A 2D sheet of PbMn2I6 (No. 12) (1 monolayer) was studied in r²SCAN+D3(BJ), where its E_form equals -0.99 eV per atom.

a (110)-oriented NiAl4 surface (No. 139) (slab thickness = 7.8 Å) was studied in SOGGA, where its vacuum work function equals 4.52 eV.

Within PBEsol, Mo substituting for Zr in ZrCu5 (P6/mmm) (1 in 6) is found to have a substitutional energy of 2.73 eV.

Within PBEsol, a (110)-oriented ordered W0.5Mo0.5Al surface (No. 99) (slab thickness = 9.1 Å) is found to have a surface energy of 2.11 J m⁻².

Within r2SCAN, Ta4MoWO12 (No. 12) (remark: doubtful) is found to have a mean density of states in a window of roughly ±0.4 eV centred on E_F of 0.241 states/eV per atom and a spin polarization near the Fermi level of 32.71 %.

Neutral V_Ca in SrCaAuSi3 (No. 69) (24-atom supercell, elemental reference states) was studied in HSE06 (remark: doubtful: it includes the strain energy of another functional's geometry), where its formation energy E_f equals 3.44 eV.

Within HSE06+D3(BJ), a 2D sheet of ordered GaSe0.5S0.5 (No. 10) (2L) is found to have a m_e* of 0.20 m_e.

Within PBEsol, the (110) surface of V2NiCu (P4/mmm) (5.3 Å film) is found to have a mean density of states in a window of roughly ±0.2 eV centred on E_F of 1.205 states/eV per atom.